* rhombohedral AmBi (#166): PBEsol atomic volume 32.4 Å^3/atom
* tetragonal MgCdZn2Se4 (#121): AM05 atomic volume 24.8 Å^3/atom
* tetragonal AgBGeSe4 (#82): WC atomic volume 23.5 Å^3/atom
* hexagonal Ba3As2N (#189): PET-OMat-S+D3(BJ) (machine-learned potential) atomic volume 30.3 Å^3/atom
* monoclinic SrCaN4 (#5), at 4 GPa: PBEsol atomic volume 13.0 Å^3/atom
* tetragonal HfPt8 (#139): r²SCAN-L atomic volume 16.0 Å^3/atom
* cubic La3Au3Sb4 (#220): r²SCAN atomic volume 26.6 Å^3/atom
* orthorhombic In4AlP4Sb (#44): r²SCAN atomic volume 26.2 Å^3/atom
* rhombohedral Fe3Cu3C2 (#155): PBEsol atomic volume 10.0 Å^3/atom
* ZrFe2In5 (I4/mmm): PBEsol atomic volume 18.6 Å^3/atom
* cubic Ba2UCdO6 (#225): r²SCAN atomic volume 16.2 Å^3/atom
* monoclinic KNa2Au3AsP (#8), Cm ordering: PET-OMat-S (machine-learned potential) atomic volume 24.5 Å^3/atom
* rhombohedral In6Al2Sb3As5 (#160): PET-MAD-S 1.6 (machine-learned potential) atomic volume 29.4 Å^3/atom
* FeSi-type PtAl: HSE06 atomic volume 14.5 Å^3/atom
* cubic LuAgCuAl (#216): SCAN atomic volume 16.9 Å^3/atom
* monoclinic Rh4Ni3 (#8), at 7.5 GPa: PBEsol atomic volume 12.0 Å^3/atom